amorphous Al2O3 with 7.2 OH per nm², reaction O-H* + Mo(NtBu)2(NMe2)2 → O-Mo(NtBu)2(NMe2)* + HNMe2 (Mo(NtBu)2(NMe2)2 = bis(tert-butylimido)bis(dimethylamido)molybdenum) at a full inhibitor layer of (dimethylamino)trimethylsilane (bound by SiMe3(NMe2) + H* → SiC3H9* + C2H7N; 2.7 per nm²), 1.11 nm² cell, gas at 10 Pa
functional: transition-state theory on optB88-vdW//r2SCAN+rVV10
remark: not checked against measurements; crowded by its periodic images; one patch of a glass that a learned potential made; the slab has a lower form; with estimated vibrations
log10 of the rate constant of the reaction from the adsorbed state in s⁻¹ (250 °C): -17.4

clean tungsten (110) surface, reaction MoO2Cl2 → MoO2Cl* + Cl* at a full inhibitor layer of 3-hexyne (bound by hexyne → C6H9* + ½ H2; 3.4 per nm²), lateral cell area 1.48 nm², under 10 Pa of gas
functional: transition-state theory on optB88-vdW//r2SCAN+rVV10
remark: not checked against measurements; from a constrained structure, not a true saddle; the top may be a constrained point on the way into the layer; with estimated vibrations
log10 of the rate constant of the reaction from the adsorbed state in s⁻¹ (400 °C): 7.2

clean copper (111) surface, reaction [C2H3O2]* + Hf(NO3)4 → NO3* + [C2H3O2]Hf(NO3)3* at a full inhibitor layer of acetic acid (bound by AcOH → C2H3O2* + ½ H2; 6.7 per nm²), less one molecule per cell,, lateral cell area 1.48 nm², under 10 Pa of gas
functional: transition-state theory on optB88-vdW//r2SCAN+rVV10
remark: not checked against measurements; from a constrained structure, not a true saddle; the top may be a constrained point on the way into the layer; with estimated vibrations
log10 of the rate constant of the reaction from the adsorbed state in s⁻¹ (250 °C): 9.9

NH2/NH-terminated amorphous Si3N4 (4.3 NH2/nm², 4.3 NH/nm²), reaction [C6H4N3]* + Ru(EtCp)2 → EtCp* + [C6H4N3]Ru(EtCp) (Ru(EtCp)2 = bis(ethylcyclopentadienyl)ruthenium) at a full inhibitor layer of benzotriazole (bound by benzotriazole + NH2* → C6H4N3* + NH3; 3.4 per nm²), less one molecule per cell,, lateral cell area 1.16 nm², under 10 Pa of gas
functional: transition-state theory on optB88-vdW//r2SCAN+rVV10
remark: not checked against measurements; from a constrained structure, not a true saddle; its edge-sharing tetrahedra may be unusually reactive; one patch of a glass that a learned potential made; the slab has a lower form; with estimated vibrations
log10 of the rate constant of the reaction from the adsorbed state in s⁻¹ (250 °C): -38.1

clean TiN(100), reaction [C2F3O2]* + Ru(tmm)(CO)3 → [C2F3O2]Ru(tmm)(CO)2* + CO (Ru(tmm)(CO)3 = tricarbonyl(trimethylenemethane)ruthenium) at a full inhibitor layer of CF3COOH (bound by CF3COOH → C2O2F3* + ½ H2; 5.6 per nm²), less one molecule per cell,, lateral cell area 1.78 nm², under 10 Pa of gas
functional: transition-state theory on rev-vdW-DF2//r2SCAN+rVV10
remark: not checked against measurements; from a constrained structure, not a true saddle; its electronic state is in doubt; with estimated vibrations
log10 of the rate constant of the reaction from the adsorbed state in s⁻¹ (250 °C): -41.6

amorphous Ta2O5 with 4.7 OH per nm², reaction O-[C3H9Si]* + HfCl4 → O-HfCl3* + [C3H9Si]Cl at a full inhibitor layer of (dimethylamino)trimethylsilane (bound by SiMe3(NMe2) + H* → SiC3H9* + C2H7N; 3.9 per nm²), less one molecule per cell,, 1.27 nm² cell, gas at 10 Pa
functional: transition-state theory on ωB97M-V//r2SCAN+rVV10
remark: not checked against measurements; one patch of a glass that a learned potential made; the slab has a lower form; with estimated vibrations
log10 of the rate constant of the reaction from the adsorbed state in s⁻¹ (250 °C): -5.9

SiOCH, modeled as methylated amorphous SiO2 with 2.8 Si-CH3 and 1.4 OH per nm², reaction O-H* + Ge2H6 → O-GeH3* + GeH4, lateral cell area 1.45 nm², under 10 Pa of gas
functional: transition-state theory on HSE06-D3(BJ)//r2SCAN+rVV10
remark: r2SCAN+rVV10 missed its lab check on sticking probabilities; one patch of a glass that a learned potential made; the slab may have a lower form; with estimated vibrations
log10 of the rate constant of the reaction from the adsorbed state in s⁻¹ (250 °C): -7.9

OH-terminated amorphous HfO2 (6.7 OH nm⁻²), reaction O-H* + Hf(MeCp)2Me(OMe) → O-Hf(MeCp)2Me* + MeOH (Hf(MeCp)2Me(OMe) = methoxo(methyl)bis(methylcyclopentadienyl)hafnium) at a full inhibitor layer of butanethiol (bound by BuSH + OH* → C4H9S* + H2O; 3.3 per nm²), lateral cell area 1.19 nm², under 10 Pa of gas
functional: transition-state theory on rev-vdW-DF2//r2SCAN+rVV10
remark: not checked against measurements; a surface atom is drawn up, over an unknown barrier; an unconfirmed saddle; one patch of a glass that a learned potential made; with estimated vibrations
log10 of the rate constant of the reaction from the adsorbed state in s⁻¹ (250 °C): -6.9

disordered RuO2/Ru(0001) with 3.8 OH nm⁻², a stand-in for ruthenium's native oxide, reaction O-[C3H9Si]* + Ru(EtCp)2 → O-Ru(EtCp)* + [C3H9Si]EtCp (Ru(EtCp)2 = bis(ethylcyclopentadienyl)ruthenium) at a full inhibitor layer of (dimethylamino)trimethylsilane (bound by SiMe3(NMe2) + H* → SiC3H9* + C2H7N; 2.5 per nm²), less one molecule per cell,, lateral cell area 1.57 nm², under 10 Pa of gas
functional: transition-state theory on rev-vdW-DF2//r2SCAN+rVV10
remark: not checked against measurements; a structure isn't fully relaxed; from a constrained structure, not a true saddle; its electronic state is in doubt; one patch of a glass that a learned potential made; other bonds change too; with estimated vibrations
log10 of the rate constant of the reaction from the adsorbed state in s⁻¹ (250 °C): -22.0

clean ruthenium (0001) surface, reaction Hf(NMe2)4 → Hf(NMe2)3* + NMe2* (Hf(NMe2)4 = tetrakis(dimethylamido)hafnium) at a full inhibitor layer of hexafluoroacetylacetone (enol) (bound by Hhfac → C5HO2F6* + ½ H2; 2.5 per nm²), lateral cell area 1.57 nm², under 10 Pa of gas
functional: transition-state theory on optB88-vdW//r2SCAN+rVV10
remark: not checked against measurements; an unconfirmed saddle; the inhibitors move aside, over an unknown barrier; with estimated vibrations
log10 of the rate constant of the reaction from the adsorbed state in s⁻¹ (250 °C): -10.0

Si(100)-2×1 fully covered by H–Si–Si–OH dimers with the same orientation along the row, reaction BuSH → SBu* + H* (by S-H scission, opening one of the surface's Si-Si bonds; BuSH = butanethiol), lateral cell area 1.18 nm², under 10 Pa of gas
functional: transition-state theory on HSE06-D3(BJ)//r2SCAN+rVV10
remark: r2SCAN+rVV10 missed its lab check on sticking probabilities; with estimated vibrations
log10 of the rate constant of the reaction from the adsorbed state in s⁻¹ (250 °C): -3.3

amorphous WO3 with 4.1 × 10¹⁴ OH/cm² (model of W native oxide), reaction MoCl5 → MoCl4* + Cl* at a full inhibitor layer of butylphosphonic acid (bound by BuPO3H2 + OH* → PC4H10O3* + H2O; 1.4 per nm²), less one molecule per cell,, lateral cell area 1.46 nm², under 10 Pa of gas
functional: transition-state theory on optB88-vdW//r2SCAN+rVV10
remark: not checked against measurements; an unconfirmed saddle; one patch of a glass that a learned potential made; with estimated vibrations
log10 of the rate constant of the reaction from the adsorbed state in s⁻¹ (400 °C): 12.6